First-principles data

ωB97M-V/SMD//B3LYP-D4 run on the third transition state in the aqueous oxidation of the Al-As bond of AlCl2(H2O)-AsH2 (a cluster model of AlAs) by H2O2, 3 further explicit waters, etchant at 1 mol/L, multistep oxidation; at this point: 2 H transfers finished: Al-As WBO (bond to leaving group) = 0.40, intrinsic atomic orbital (IAO) charge on the Al center = 1.09 e, IAO charge q(As) of the leaving atom = 0.27 e